tetragonal MgAl₂GeN₄ in No. 121 | PET-OMat-S (machine-learned potential) | C44: 151.5 GPa | Hill-averaged Poisson ratio: 0.251 | polycrystalline longitudinal elastic wave velocity vl: 8.960 km/s | polycrystalline transverse sound velocity: 5.165 km/s | Debye temperature ΘD from the average sound velocity: 760.4 K
ZnTlAlS4 in I-4 | PET-OMAD-S (machine-learned potential) | C44: 27.14 GPa | Hill-averaged Poisson ratio: 0.263 | polycrystalline longitudinal elastic wave velocity vl: 3.860 km/s | polycrystalline transverse sound velocity: 2.188 km/s | Debye temperature ΘD from the average sound velocity: 258.2 K